Y₂ScAlN₄ (P2/m, no. 10) by PBE -> incompressibility 175 GPa
Li₃PSe₄ (lithium tetraselenophosphate) (I4̄2m, no. 121) by PET-OMat-S+D3(BJ) (machine-learned potential) -> incompressibility 32 GPa
ordered Na₂Se₂.₅S₀.₅ (Cm, no. 8) by PET-OMat-S+D3(BJ) (machine-learned potential) -> incompressibility 28 GPa
CdHgZn6Se8 (Cm) by Stillinger-Weber (force field) -> incompressibility 62 GPa
ordered BiTe₀.₅Se₀.₅ (R3̄m, no. 166) by PET-OMat-S (machine-learned potential) -> incompressibility 47 GPa
Nb5VN6 (P-6) by MACE-MPA-0 (machine-learned potential) -> incompressibility 266 GPa
ordered Sc₀.₈In₀.₂N (C2/m, no. 12) by PBEsol -> incompressibility 205 GPa
brucite (H₂MgO₂) by PBE+D3(BJ) -> incompressibility 56 GPa; vs observed: bulk modulus 39.6 GPa (brucite)
CoPtSi₂ (Pmc2₁, no. 26) by MACE-MPA-0 (machine-learned potential) -> incompressibility 187 GPa
Ba2AlAs (Amm2) by SevenNet-l3i5 (machine-learned potential) -> incompressibility 23 GPa
Ga₅N₂PAs₂ (Cm, no. 8) by PET-OMat-S (machine-learned potential) -> incompressibility 89 GPa
ScAlO₃ (scandium aluminate) (R3c, no. 161) by rigid-ion Morse (force field) -> incompressibility 211 GPa; vs observed: ScAlO3 (orthorhombic perovskite, Pnma): bulk modulus 218 GPa (298 K)
WSiC₂ (P6₃mc, no. 186) by PBE -> incompressibility 220 GPa
B6P5N (P31m) by PET-MAD-S 1.6 (machine-learned potential) -> incompressibility 185 GPa
Fe₃Co₂Al (P4/mmm, no. 123) by MACE-MPA-0 (machine-learned potential) -> incompressibility 165 GPa
W₂MoS₃O₆ (Cmmm, no. 65) by PET-MAD-S 1.6 (machine-learned potential) -> incompressibility 125 GPa
ScInGaAlO₆ (R3, no. 146) by PBEsol -> incompressibility 199 GPa
diamond cubic silicon (Fd3̄m, no. 227) by optB86b-vdW -> incompressibility 91 GPa; vs observed: bulk modulus 98 GPa (diamond)
Na₃AgLi₄S₄ (P4̄3m, no. 215) by PBE -> incompressibility 38 GPa
ordered AlW₀.₅Mo₁.₅ (P2/m, no. 10) by EAM (force field) -> incompressibility 162 GPa
HfSnS4 (Imma) by PBE -> incompressibility 38 GPa
Ti₂V₂SiGe₃ (Fmm2, no. 42) by PET-OMat-S (machine-learned potential) -> incompressibility 134 GPa
Na₂AgCu₃Cl₆ (P31m, no. 157) by PET-OMat-S (machine-learned potential) -> incompressibility 32 GPa
fcc lead by RPBE -> incompressibility 35 GPa; vs observed: bulk modulus 43 GPa (fcc)